Calculated properties

Si-O bond scission in SiF₃-OZr(OH)₃ (Zr silicate cluster model) by aqueous F⁻, 3 additional explicit H₂O, etchant at 1 mol L⁻¹, associative reaction path by ωB97M-V/SMD//B3LYP-D4 (remark: this method missed its lab check; includes the metal's uptake of water; the metal may hold too few waters; forms with a further bridge, which can be much lower, were left out) → electronic energy of adduct INT3 minus the sum of the electronic energies of the isolated reactants -152.0 kJ mol⁻¹, ΔE_elec of TS4 (Si–O cleavage) vs. separated reactants -109.4 kJ mol⁻¹, ΔE_elec of the product complex vs. separated reactants -122.3 kJ mol⁻¹
the aqueous cleavage of the Si-N bond of Si(OH)3-NHSi(NH2)3 (a cluster model of silicon nitride) by water (helped by H3PO4), 3 further explicit waters, etchant at 1 mol/L, associative path by ωB97M-V/SMD//B3LYP-D4 (remark: this method missed its lab check) → electronic energy of adduct INT3 minus the sum of the electronic energies of the isolated reactants -72.3 kJ mol⁻¹, electronic energy of the fourth transition state relative to the separated reactants (Si-N breaks and H transfer) -52.5 kJ/mol, ΔE_elec of the product complex vs. separated reactants -118.8 kJ mol⁻¹
the aqueous cleavage of the Zn-O bond of Zn(OH)(H2O)2-OZn(OH)(H2O)2 (a cluster model of an oxide of In, Ga, Zn or Sn, such as IGZO or ITO) by two HF, 3 further explicit waters, etchant at 1 mol/L, its parts already together, a path on which the metal first binds the new group by ωB97M-V/SMD//B3LYP-D4 (remark: this method missed its lab check; includes the metal's uptake of water; the metal may hold too few waters; forms with a further bridge, which can be much lower, were left out) → E_rel(Int3) vs. separated reactants, bond unbroken, new non-aqua group on the metal -118.7 kJ mol⁻¹, ΔE_elec of TS4 (Zn–O cleavage) vs. separated reactants -124.3 kJ mol⁻¹